Computed values

## tin disulfide, free-standing 2D crystal
HSE results
electron affinity: 4.98 eV